DFT results

- AuCaP in P6₃/mmc: HSE06 (remark: doubtful: it includes the strain energy of another functional's geometry) formation energy -0.93 eV/atom
- ordered KBa₀.₅Sr₀.₅I₃ in R3, -1% biaxial strain in the (0001) plane: r2SCAN mean atomic volume 50.3 Å³ per atom
- ZrTiCGe in P-6m2: HSE06 DOS near EF (about ±0.2 eV) 0.269 states/eV per atom
- Cd₂AuNi in R3m: HISS mean atomic volume 17.4 Å³ per atom
- KGaSnS4 in I-4: CAM-B3LYP calculated minimum direct band gap 6.216 eV [expt.: KGaSnS4 (cubic, Pa-3): band gap = 2.1 eV]
- Hf₃TeSe₂H₃I₃ in Cm: r2SCAN hole effective mass (harmonic mean over directions) 0.696 mₑ
- Pd₃TeSe₅ in R3: MGGAC DOS near EF (about ±0.2 eV) 0.364 states/eV per atom
- NbMo₂Si₂ in P4/mbm: PBEsol DOS near EF (about ±0.2 eV) 0.710 states/eV per atom, G_VRH 92.90 GPa, Hill Young's modulus EH 245.1 GPa, elastic stiffness constant C11 318.8 GPa, elastic stiffness constant C12 196.1 GPa, elastic stiffness constant C13 163.8 GPa